Calculated properties

Calculations on the bond scission of adsorbed (CH3)3CNH2 that gives CH3C(CH2)(CH3)NH2* and H* on ruthenium (0001) with rev-vdW-DF2 (remark: not checked against measurements) yield a reaction energy at infinite separation of the adsorbed species of -0.31 eV. Calculations on the reaction CF3C2H4SH → C3H4F3S* + H* (by S-H scission) on bare Mo(110) surface (1.12 nm² cell) with rev-vdW-DF2//r2SCAN+rVV10 (remark: not checked against measurements) yield a ΔE_r for forming the adsorbed products from the non-interacting reactants of -3.26 eV.